First-principles data

tetragonal KRbH2 [P4/mmm]; PET-OMAD-S (machine-learned potential); energy of mixing from RbH and KH in the Fm-3m structure: 8.047 meV/atom